[MACE-MPA-0 (machine-learned potential)] monoclinic Sc₅BiSb₃Te (Cm): bulk modulus B0 = 63 GPa
[DFT (PBEsol)] Y3IrAu2In3 (P-62m), (10-10) surface, 19.8 Å film: surface formation energy = 1.4 J/m^2
[DFT (r2SCAN)] Nb17ReN18 (R3m): unit-cell parameter a = 8.877 Å, cell parameter along the c axis = 16.80 Å
[TM] (110)-oriented half-Heusler ZrRuSb surface, 11.1 Å thick layer: WF = 3.9 eV
[DFT (r2SCAN)] (112̄0)-oriented rhombohedral Cs₂K₂HgSb₂ surface (R3̄m), 6.1 Å thick layer: E_vac − E_CBM = 1.3 eV
[PET-OMAD-S (machine-learned potential)] orthorhombic CuSbSe (Pnma), neutral Sb vacancy, 24-atom cell, μi = μi(pure element): E_form = 1.1 eV
[DFT (PBEsol)] orthorhombic BaMgSi (Pnma), neutral antisite Mg on the Ba sublattice, 24-atom cell, μi = μi(pure element): E_form = 1.2 eV
[DFT (PBEsol)] trigonal ScNiAl (P31m), neutral Ni vacancy (9-fold site), 27-atom cell, μi = μi(pure element): E_form = 1.6 eV